Computed values

In2W3O12 (Pbcn) | AM05 | computed energy gap 4.16 eV